Simulation summary

| Formula | Symmetry | Case | Method | Remark | Result |
|---|---|---|---|---|---|
| isolated Li⁰–Sc⁰ atom pair | - | for the lowest-energy unrestricted determinant found | scalar-relativistic r²SCAN | - | expectation value of the S² operator with the atoms 0.07 Å apart 12; expectation value of the S² operator with the atoms 0.1 Å apart 6.00; expectation value of the S² operator with the atoms 0.125 Å apart 6.00; expectation value of the S² operator with the atoms 0.15 Å apart 6.00; expectation value of the S² operator with the atoms 0.2 Å apart 2.00; expectation value of the S² operator with the atoms 0.25 Å apart 2.00 |
| wurtzite AlN | P63mc | interstitial Al, charge +2, spin 1/2, about C3v symmetry | r²SCAN on HSE06 geometries | this charge is never the stable one | total spin-up minus spin-down population of the Al atoms 0.59 electrons; total spin-up minus spin-down population of the N atoms 0.41 electrons |
| AlCl₃ adsorbed on the Al/Co-terminated CoAl(110) surface | - | - | detailed balance with unit sticking on RPBE//rev-vdW-DF2 | the same calculation in rev-vdW-DF2 missed its lab check on binding energies; some starts fell apart, so it may be short-lived | log10 of the rate constant for desorption in s⁻¹ at 200 °C 6.6; log10 of the rate constant for desorption in s⁻¹ at 300 °C 8.2; log10 of the rate constant for desorption in s⁻¹ at 400 °C 9.3 |
| gaseous Sb(SiH3)2 | - | name: bis(silyl)antimony | ωB97M-V without VV10//ωB97X-D3(BJ) | - | net dipole moment 0.16 D |
| gaseous Mo(CO)2⁺ | - | sextet, cation of: dicarbonylmolybdenum | ωB97X-D3(BJ) | - | Mo Hirshfeld charge 0.59 e; q_Hirshfeld per CO ligand 0.20 e; integrated spin density on the Mo atom (Hirshfeld partitioning) 4.60; Hirshfeld spin density on each carbonyl ligand 0.20 |
| CF4 adsorbed on β-Si3N4(0001) with 6.0 F and 6.0 NH per nm² | - | coverage 0.67 per nm², intact | ωB97M-V//r²SCAN+rVV10 | not checked against measurements | energy of adsorption, negative when adsorption is favorable -0.26 eV |
| Cu(111) with adsorbed CH₃CHI | - | - | RPBE//rev-vdW-DF2 | the same calculation in rev-vdW-DF2 missed its lab check | E_form (ref. CH₄(g), HI(g), H₂(g)) 2.67 eV |
| amorphous MoO₃, OH coverage 4.1 nm⁻² (native MoOx model) | - | reaction C3H9OSi* + H2 → C3H10OSi + H* at a full inhibitor layer of (dimethylamino)trimethylsilane (bound by SiMe3(NMe2) + H* → SiC3H9* + C2H7N; 2.7 per nm²), slab cell with a surface area of 1.46 nm² | rev-vdW-DF2//r²SCAN+rVV10 | r2SCAN+rVV10 missed its lab check on layers' densities and losses; one patch of a glass that a learned potential made | final-state energy with products adsorbed, relative to reactants at infinite separation 0.83 eV; ΔE, separated reactants → separated products 1.36 eV; desorption energy of the gaseous by-product 0.53 eV |
| cleavage of the Si–O bond by aqueous OH⁻ in the SiF₃-OSi(OSiH₃)₃ cluster model of SiO₂ | - | microsolvated by 3 extra waters, 1 mol/L etchant, associative route, not the most favorable path found | ωB97M-V/SMD//B3LYP-D4 | this method missed its lab check; rough, as a constrained structure stands in for a saddle; the vibrations don't confirm a saddle | activation free energy at 25 °C (largest rise from the reactants or any earlier minimum) 71.0 kJ/mol |
| Mo(321) with adsorbed MoOF₄ | - | - | detailed balance with unit sticking on r²SCAN+rVV10//rev-vdW-DF2 | the same calculation in rev-vdW-DF2 missed its lab check on binding energies; some starts fell apart, so it may be short-lived | log10 of the rate constant for desorption in s⁻¹ at 200 °C -36.0; log10 of the rate constant for desorption in s⁻¹ at 300 °C -26.7; log10 of the rate constant for desorption in s⁻¹ at 400 °C -20.2 |
| t-HfO₂ (100) slab in vacuum (P42/nmc, 8 cation layers) | - | indices w.r.t. 3.6×3.6×5.2 Å cell, O swapped for 2 F on both sides, 1× per side per 37 Å² | one-shot HSE06 on r²SCAN+rVV10 orbitals and geometries | not checked against measurements; it may have no barrier to the lower form; rough, as the bare film leaves this phase; only metastable | oxygen-to-fluorine substitution energy of the bare film per O replaced by 2 F (reactant HF, byproduct H₂O, negative if favorable) -2.052 eV |
| wurtzite Al0.67Sc0.33N with Lu on 2.08% of the cation sites | - | stress-free, one quasi-random Al31Sc16LuN48 cell | DFT-r2SCAN | - | static k value perpendicular to the c-axis at fixed strain 9.55; static relative permittivity ε_r along c at constant strain 13.00 |